DFT results

(010) Ge₂NiZnZr₂ surface (Immm), 5.7 Å slab; DFT (PBEsol); average DOS within approximately ±0.2 eV of the Fermi level: 0.894 states/eV per atom